DFT results

[HSE06-D3(BJ)//r2SCAN+rVV10] HfO₂(1̄11) (monoclinic, hydroxylated, terminal OH 2.3/nm², bridging OH 2.3/nm²), reaction O-[C3H9Si]* + MoO2Cl2 → O-MoOCl2(O[C3H9Si])* at a full inhibitor layer of (dimethylamino)trimethylsilane (bound by SiMe3(NMe2) + H* → SiC3H9* + C2H7N; 3.1 per nm²), less one molecule per cell,, slab cell with a surface area of 1.31 nm² (remark: not checked against measurements; a higher saddle may lie on the way; the reference layer relaxed to a lower form): transition-state energy (relative to the separated reactants) = -1.27 eV, activation barrier (from the adsorbed state) = 0.87 eV
[optB88-vdW//r2SCAN+rVV10] clean Cu(111) surface, reaction NiCp2 → C10H9Ni* + H* (by C-H scission; NiCp2 = bis(cyclopentadienyl)nickel) at a full inhibitor layer of aniline (bound by aniline → C6H6N* + ½ H2; 5.4 per nm²), less one molecule per cell,, slab cell with a surface area of 1.48 nm² (remark: not checked against measurements): transition-state energy (relative to the separated reactants) = 2.33 eV, activation barrier (from the adsorbed state) = 3.06 eV, shift of the transition-state energy by the inhibitor (inhibited less uninhibited surface, each at its best site) = 2.40 eV, reaction energy (from the separated reactants to the adsorbed products) = 1.83 eV
[RPBE//r2SCAN+rVV10] bare Ru(0001), reaction Ru(acac)3 → C15H20O6Ru* + H* (by C-H scission; Ru(acac)3 = tris(acetylacetonato)ruthenium), 1.57 nm² cell (remark: r2SCAN+rVV10 missed its lab check on barriers): transition-state energy (relative to the separated reactants) = 1.44 eV